When Ti2WCo3Ge3 (010) (space group Amm2, no. 38) (t_film = 20.9 Å) is calculated with HSEsol (remark: doubtful: it includes the strain energy of another functional's geometry), the surface energy σ is 2.0 J/m2.

When substitutional bismuth on the silicon site (site 4 of 5) in Si4C (space group C2, no. 5) (1-in-32 replacement) is calculated with r2SCAN, the calculated width of the largest electronic gap close to EF is 0.471 eV and the calculated energy gap between occupied and unoccupied states is 0.000 eV. As measured, Si0.8C0.2 (alloy, amorphous) has a band gap of 2.0 eV (film, plasma-deposited from SiH4 and C2H4).

We ran MACE-MPA-0 (machine-learned potential) on Au substituting for Rh in MnRhSi (space group Pnma) (1 in 8) and found that its energy of substitution is 1.6 eV.

When Hf2Pd2Au (space group Cmcm, no. 63) is calculated with PET-MAD-S 1.6 (machine-learned potential) (remark: doubtful), the frequency of the lowest Γ-point optical mode (negative values denote imaginary frequencies) is 62.83 cm-1.

When BaIrSbO6 (space group P312, no. 149) is calculated with HISS, the atomic volume is 15 Å³/atom.

We ran PBEsol on Zn12Sb5As3O24 (space group P1, no. 1) and found that its relative permittivity εr (electronic contribution, averaged over directions) is 3.820 and its long-wavelength refractive index n∞ averaged over polarisation directions is 1.955.

We ran HSE06 on a neutral chlorine-on-lithium antisite in LiOsCl6 (space group C2/m, no. 12) (supercell of 32 atoms) and found that its calculated width of the largest electronic gap close to EF is 1.794 eV, its calculated energy gap between occupied and unoccupied states is 1.794 eV, its total magnetization of the cell is 0.000 Bohr magnetons and its largest local magnetic moment (spin contribution) is 1.844 Bohr magnetons.

When a neutral missing hafnium atom in Hf3Zr3TaN8 (space group R-3m, no. 166) (supercell of 30 atoms) is calculated with r2SCAN+SOC, the D(E) averaged from about 0.4 eV below to about 0.4 eV above EF is 0.209 states/eV per atom.

We ran r2SCAN on Ba4Sr5Ir (space group I4/mmm) and found that its unit-cell edge length a is 13.33 Å and its cell parameter along the c axis is 6.113 Å.

We ran HSE06 on Hg2AlGa3Se4 (space group Cm, no. 8) (remark: doubtful: it includes the strain energy of another functional's geometry) and found that its E_mix (ref. HgGa2Se2 and HgAl2Se2, both C2/m) is -4.659 meV per atom.

We ran LDA on Mo4BSi (space group P4/mcc) and found that its D(E) averaged from about 0.4 eV below to about 0.4 eV above EF is 0.709 states/eV per atom.

When substitutional osmium on the ruthenium site in RuFeIr6 (space group P4/mmm, no. 123) (1-in-4 replacement) is calculated with r2SCAN, the energy of substitution is 0.1 eV.

When the (100) surface of CaCu9Cd2 (space group P4/mbm) (4.1 Å film) is calculated with PET-OMat-S (machine-learned potential), the surface energy σ is 1.3 J/m2.

When Sc2Cu2Sn (100) (space group P4/mbm, no. 127) (t_film = 3.5 Å) is calculated with r2SCAN+SOC, the workfunction is 3.7 eV.

When N substituting for O (next to 2 Cu) in Ba2CuO3 (space group Immm) (1 in 15) is calculated with r2SCAN, the unit-cell edge length a is 3.786 Å, the lattice parameter b is 4.195 Å, the cell parameter along the c axis is 12.98 Å, the average bond length at the dopant site (2 nearest neighbors) is 1.979 Å and the volume change per atom is 0.975 %.

When β-potassium tetrahydroborate (100) (t_film = 11.6 Å) is calculated with HSE06, the conduction band minimum below the vacuum level is 0.9 eV.

When Ba3SrIn2Ga2O10 (space group P1) is calculated with B3LYP, the calculated bandgap energy is 3.4 eV.

We ran PET-OMat-S+D3(BJ) (machine-learned potential) on ordered GaSe0.25S0.75 (space group C2/m, no. 12) and found that its bulk modulus is 34 GPa.

We ran rVV10 on a neutral missing zirconium atom (next to 3 S and 3 Se) in Zr2Sn3S5Se5 (space group P3m1, no. 156) (45-atom supercell, referenced to the pure elements) and found that its defect formation energy is 6.4 eV.

When a neutral missing tin atom in a sheet of MgSnAt4 (supercell of 36 atoms) is calculated with r2SCAN, the workfunction is 5.6 eV.

We ran PET-OMat-S (machine-learned potential) on Cs2RbGaF6 (space group Fm-3m, no. 225) and found that its atomic volume is 20 Å³/atom.

When P substituting for Cd in ilmenite CdSnO3 (space group R-3) (1 in 8) is calculated with HSE06 (remark: doubtful), the calculated width of the largest electronic gap close to EF is 1.434 eV. Experiment gives undoped CdSnO3 (ilmenite, R-3) a band gap of 3.07 eV.

We ran PBEsol on NiCr2TiO6 (space group R3) and found that its largest local magnetic moment (spin contribution) is 2.475 Bohr magnetons.

When Ga2AlAsSe3 (010) (space group Cm, no. 8) (t_film = 9.7 Å) is calculated with PBEsol (remark: doubtful: the cell's symmetry or starting geometry may have kept it from a lower structure), the IP is 5.2 eV.

We ran HSE06 on In substituting for C (site 3 of 3) in Ag2CO3 (space group P-6) (1 in 6) (remark: doubtful: it relaxed to a cell whose proportions differ from the given one's by over 8%) and found that its calculated width of the largest electronic gap close to EF is 1.260 eV, its calculated energy gap between occupied and unoccupied states is 0.069 eV, its total magnetization of the cell is 1 Bohr magnetons and its largest local magnetic moment (spin contribution) is 0.070 Bohr magnetons. As measured, undoped Ag2CO3 (monoclinic, P21/m) has a band gap of 2.5 eV.

When YScAlInN4 (space group P2/m, no. 10) is calculated with HSE06, the calculated width of the largest electronic gap close to EF is 2.569 eV and the calculated energy gap between occupied and unoccupied states is 2.569 eV.

When neutral interstitial germanium in Ge5Si7 (space group P2, no. 3) (Ge-rich environment, 48 atoms per supercell) is calculated with r2SCAN+rVV10 (remark: doubtful: it includes the strain energy of another functional's geometry), the defect formation energy is 4.3 eV.

We ran HISS on Sr6Au9Ag3Al10Cd2 (space group P2, no. 3) (large pair separation) (remark: doubtful: it includes the strain energy of another functional's geometry) and found that its pair interaction energy (negative = attractive) is 0.028 eV.

We ran r2SCAN on ordered SnS0.5Te0.5 (010) (space group Pmc2_1, no. 26) (t_film = 4.6 Å) and found that its IP is 5.4 eV.

When a neutral missing arsenic atom (next to 3 Ga and 1 In) in InGaAsSb (space group P1, no. 1) (32-atom supercell, referenced to the pure elements) is calculated with HSE06 (remark: doubtful: it includes the strain energy of another functional's geometry), the defect formation energy is 3.2 eV.

When In3AlN3P (11-20) (space group P3m1, no. 156) (t_film = 7.1 Å) is calculated with r2SCAN, the mean nearest-neighbour (NN) spacing is 2.055 Å, the slab thickness between the outermost nuclei is 6.938 Å and the shortest interatomic distance d_min is 1.786 Å.

We ran r2SCAN on the (110) surface of Pd2In (space group C2/m) (3.7 Å film) and found that its surface energy σ is 1.4 J/m2.